First-principles data

Formula	Space group	Method	Result
HfNb$_{2}$C$_{3}$	#164	r2SCAN	interband part of Im ε(ω) at a photon energy of 3 eV 9.0; interband part of Im ε(ω) at a photon energy of 5 eV 12
Au2TeS	Cm	r2SCAN+rVV10	interband part of Im ε(ω) at a photon energy of 0.5 eV 0.00; interband part of Im ε(ω) at a photon energy of 0.75 eV 0.01; interband part of Im ε(ω) at a photon energy of 1 eV 1.7; interband part of Im ε(ω) at a photon energy of 1.25 eV 12; interband part of Im ε(ω) at a photon energy of 1.5 eV 20; interband part of Im ε(ω) at a photon energy of 2 eV 20
LaNi$_{2}$Al	#59	r2SCAN	interband part of Im ε(ω) at a photon energy of 3 eV 12; interband part of Im ε(ω) at a photon energy of 5 eV 6.5
Y$_{5}$Ag$_{4}$In	#123	r2SCAN	interband part of Im ε(ω) at a photon energy of 0.5 eV 71; interband part of Im ε(ω) at a photon energy of 0.75 eV 38; interband part of Im ε(ω) at a photon energy of 1 eV 18; interband part of Im ε(ω) at a photon energy of 1.25 eV 16; interband part of Im ε(ω) at a photon energy of 1.5 eV 13; interband part of Im ε(ω) at a photon energy of 2 eV 11